Simulation summary

| compound | symmetry | system | measured | theory | remark | resistivity ρ at 300 K [μΩ cm] |
|---|---|---|---|---|---|---|
| rock salt indium monotelluride | - | at 8 GPa | - | PBEsol | - | 9.5 |
| AlB2-type yttrium diboride | - | - | resistivity 39 μΩ cm (298 K) | r2SCAN | - | 14.6 |
| γ-vanadium dihydride | No. 225 | - | - | r2SCAN | - | 14.3 |
| YAuGe | No. 186 | constrained to the LuAuGe lattice | - | PBEsol | doubtful | 65.3 |
| Ta₂HfC₃ | No. 139 | constrained to the Ta₂NbC₃ lattice | - | PBEsol | - | 15.1 |
| rock salt tantalum carbide | No. 225 | +1% biaxial strain parallel to (001), zero out-of-plane strain | unstrained TaC (Fm-3m): resistivity 25 μΩ cm (298 K) | r2SCAN | - | 23.2 |
| TiHfCN | P4/mmm | - | - | r2SCAN | - | 16.0 |
| AlB2-type zirconium diboride | - | - | resistivity 9.2 μΩ cm (hexagonal) | r2SCAN | - | 5.1 |